First-principles data

With HSE06, we obtain for ordered InSe0.5S0.5 [P3m1, No. 156] a calculated least direct gap of 2.02 eV and a calculated band gap with spin-orbit coupling of 1.04 eV.
With HSE06, we obtain for C16H40Br6Mg4O5 [I-4, No. 82] a calculated least direct gap of 6.48 eV and a calculated band gap with spin-orbit coupling of 6.44 eV.
With HSE06, we obtain for C6H14Cl2MnN2O4 [P21] a calculated least direct gap of 5.13 eV.
With HSE06, we obtain for PaMnGe2O8 [I-4m2, No. 119] a calculated least direct gap of 1.01 eV.